First-principles data

α-cristobalite SiO2(101) with 4.9 single silanols per nm², band of the O-C stretch of CH3 bonded to O (the 2nd highest in wavenumber of 3 such; one mode per cell) at the reacting site before the step O-Hf(OMe)3* + H2O → O-Hf(OH)(OMe)2* + MeOH (earlier: Hf(OMe)4 monomer binds at O-H and loses OMe as MeOH), 1.6 nm² cell by GGA-PBEsol → d<sub>avg</sub> of the bonds involved in the stretching mode 1.413 Å